DFT results

bare p(2×2) buckled-dimer (100) surface of germanium modified by adding 1.6 HF per square nanometer, recoil ejection of GeF from the surface, single trajectory, recoil energy 6.676 eV, whole GeF group kicked along the outward surface normal, 3 Ge–Ge bonds to the surface, group's Ge atom 1.68 Å below the topmost atom, 1.28 nm² cell, 0 K / r2SCAN molecular dynamics / outward normal displacement Δz of GeF at 145.3 fs: 3.52 Å / outward normal displacement Δz of GeF at 179.8 fs: 4.01 Å / outward normal displacement Δz of GeF at 220.3 fs: 4.52 Å
amorphous phase of In-Ga-Zn-O with 3:1:2 cation stoichiometry, In atom (with a share of the trapped electrons; neighbours O at 2.11, 2.20, 2.21 and 2.27 Å; nearest metal In at 3.02 Å; 3.26 Å from the defect) at interstitial H (charge -1; as a hydroxyl; nearest metals Zn at 2.4 Å, Zn at 2.5 Å, Ga at 2.9 Å, Ga at 3.2 Å and In at 3.3 Å) / r²SCAN (remark: not checked against measurements; a learned potential made the glass; it may ionize in a larger cell; metals trap two of the electrons, and in HSE06 such forms are almost never as stable as charge +1; includes a lasting rearrangement of the glass; without the cell's charged background, about 0.2 eV higher per unit of positive charge; with the core hole its sign may differ) / In 1s XPS binding energy shift (initial-state approximation) referenced to the mean of all In sites in the defect-free film: 0.19 eV / initial-state In 1s core-level binding energy shift relative to the same atom in the defect-free structure: 0.12 eV
amorphous phase of In-Ga-Zn-O with 1:3:2 cation stoichiometry, O atom (bonded to 3 Ga and 1 Zn; 2.98 Å from the defect) at an O vacancy holding two H (charge 0; as two H on metals; the missing O was bonded to 1 Ga and 3 Zn; nearest metals Zn at 1.7 Å, Zn at 2.0 Å, Ga at 2.3 Å, Zn at 2.9 Å and Ga at 3.2 Å) / HSE06 on r2SCAN geometries (remark: such values missed their lab check; a learned potential made the glass; the sign means little, as η is near 1) / C_Q(¹⁷O): 2.78 MHz
amorphous Ga-Zn oxide (Ga:Zn = 5:1), O atom (bonded to 2 Ga and 1 Zn; 2.53 Å from the defect) at an O vacancy holding two H (charge 0; as two H on metals; the missing O was bonded to 2 Ga and 1 Zn; nearest metals Ga at 1.7 Å, Ga at 1.9 Å, Zn at 2.0 Å, Ga at 3.0 Å and Ga at 3.2 Å) / LAK on r2SCAN geometries (remark: such values missed their lab check; a learned potential made the glass) / C_Q(¹⁷O): -2.04 MHz
amorphous In-Zn oxide (In:Zn = 1:3), Zn atom (bonded to 4 O; 3.17 Å from the defect) at interstitial H (charge +1; as a hydroxyl; nearest metals Zn at 2.4 Å, Zn at 2.5 Å, In at 2.6 Å, In at 2.9 Å and Zn at 2.9 Å) / r²SCAN (remark: such values missed their lab check; a learned potential made the glass; includes a lasting rearrangement of the glass) / ⁶⁷Zn NQCC (C_Q): -9.4 MHz / asymmetry parameter η of the electric field gradient tensor: 0.61
amorphous phase of In-Ga-Zn-O with 3:2:1 cation stoichiometry, Ga atom (bonded to 5 O; 2.57 Å from the defect) at an O vacancy (charge 0; the missing O was bonded to 1 In, 1 Ga and 2 Zn; nearest metals In at 1.7 Å, Zn at 1.9 Å, Zn at 2.2 Å, Ga at 2.6 Å and In at 3.6 Å) / r²SCAN (remark: such values missed their lab check; a learned potential made the glass; includes a lasting rearrangement of the glass) / ⁷¹Ga QCC (C_Q): -15.8 MHz / asymmetry parameter η of the electric field gradient tensor: 0.27
one extra H2O molecule (intact or dissociated into two OH groups) in low-density a-InGaZnO4 (5.53 g/cm³), at a site beside a void where it rests at charge 0 as two hydroxyls, with O bonded to Zn at 1.96 Å, Zn at 2.00 Å, Zn at 2.02 Å, and O bonded to Zn at 2.00 Å, In at 2.11 Å, Fermi level at the conduction band minimum, against water vapour / DD-PBE0 (remark: a learned potential made the glass; not checked against measurements, and a related check on crystals missed; without dispersion; one site in one model; includes a lasting rearrangement of the glass) / E^f (q = 0): -1.78 eV
Ir(C2H4)2Cp adsorbed on Ir(211) precovered with 4.4 CO per nm², cell cross-section 1.82 nm^2 / RPBE//rev-vdW-DF2 (remark: the same calculation in rev-vdW-DF2 missed its lab check on clean surfaces) / formation energy (against Ir(C2H4)2Cp(g)): -0.35 eV / ΔΔE_ads vs. clean surface (positive = weaker binding): 1.99 eV
C in Fd-3m, S on C's site, charge +1, spin 1/2, about C3v symmetry, nucleus: C with 3 C at 1.52 to 1.53 Å and 1 S at 1.82 Å, 1.82 Å from the atom with the most spin / PBEsol on HSE06 geometries / carbon-13 contact hyperfine coupling: 173 MHz / b(¹³C) (where A∥ = a + 2b): 14.4 MHz / site spin magnetisation (Voronoi-cell integration): 0.127 electrons
Ti2CN in I4_1/amd, no. 141, vacancy-mediated migration of Fe, alloy with ordered site occupancy, diffusing atom at a Ti lattice site, forming a pair with a missing Ti atom / RPBE on r2SCAN geometries (remark: not checked against measurements) / binding energy of the solute–vacancy pair (positive values mean binding): 0.14 eV
aqueous ligand substitution [WO2(C2H3O2)(OH)2(H2O)]⁻ + C2H4O2 → [WO2(C2H3O2)2(OH)(H2O)]⁻ + H2O, ligand, in any protonation state: acetate / r2SCAN-D4/SMD//B3LYP-D4 with 12 explicit outer waters (remark: not checked against measurements, and ωB97M-V/SMD's mean absolute error on binding constants is 2.5 log units) / log_10 K (25 °C): -0.1
orthorhombic (Pca2_1) HfO2(001) ferroelectric capacitor with Ti-terminated TiN(111) electrodes at zero bias, 8 cation planes thick, rock-salt TiN strained to fit the film, abrupt single-domain model, polarization counted from cubic fluorite, with 1/2 O added and 1/2 H added for each outermost cation at its top interface, polarized toward the top interface, at the interface that the polarization points away from / r2SCAN+rVV10 (remark: not checked against measurements) / surface density of contacts between the film's O and the electrode's Ti: 22.9 per nm² / shortest O(film)–Ti(electrode) distance: 2.07 Å / mean contact distance between the film's oxygen and the electrode's titanium atoms: 2.16 Å / surface density of contacts between the film's Hf and the electrode's Ti: 28.0 per nm² / shortest Hf(film)–Ti(electrode) distance: 2.93 Å / mean contact distance between the film's hafnium and the electrode's titanium atoms: 3.45 Å